According to HSE06+D3(BJ), Sn$_3$Se$_4$Te$_2$ (P3m1) has a theoretical VBM–CBM gap of 0.0 eV.

At the HSE12s level, W3Ta2NbAl2 (Pm) shows a theoretical VBM–CBM gap of 0.0 eV.

According to rMS-RPBEl, W8Pt (I4/mmm) has a cell volume per atom of 16 Å³/atom.

At the HSE06 level, WMoSi$_3$C$_5$ (R3m) (remark: doubtful: it includes the strain energy of another functional's geometry) shows an E$_{form}$ of 0.2 eV atom⁻¹.

According to r2SCAN, Ru$_3$Ir$_2$Ni$_2$ (R$\bar{3}$m) (ε$_{biax}$ = +2% in the (10$\bar{1}$0) plane, all other strains zero) has an electronic density of states near the Fermi level (within about 0.2 eV) of 1.284 states/eV per atom and an average of the two in-plane principal stresses (tension taken as positive) of 13.06 GPa.

At the TM level, TiPt$_3$S$_3$Te$_4$Se (Cm) ((100)-plane biaxial strain: +2.4%) shows an electronic density of states near the Fermi level (within about 0.4 eV) of 0.329 states/eV per atom.

At the r2SCAN+rVV10 level, PbH3BrClF (Pnma) (on the lattice of SnH3BrClF) shows a theoretical VBM–CBM gap of 2.9 eV.

According to PET-MAD-S 1.6 (machine-learned potential), Sc$_2$Ag$_2$Cu$_2$CdIn (P$\bar{4}$m2) has a cell volume per atom of 18 Å³/atom.

At the WC level, Li2CdSTe (P3m1) (+1.5% biaxial strain in the (0001) plane) shows a reciprocal of the direction-averaged inverse hole effective mass of 0.371 m_0, a ΔE vs. the undeformed cell of 2.054 meV per atom and an average of the two in-plane principal stresses (tension taken as positive) of 1.061 GPa.

According to HSE06, ScGe$_3$ (Cmcm) has a theoretical VBM–CBM gap of 0.0 eV.

At the SevenNet-l3i5 (machine-learned potential) level, Sn$_2$HgSeTe$_2$ (I4/mmm) (remark: without LO-TO splitting) shows a top zone-centre optical mode of 161 cm^-1.

According to SCAN+rVV10, La$_2$BiAs (P4/mmm) (pressurized to 2 GPa) has a theoretical VBM–CBM gap of 0.0 eV.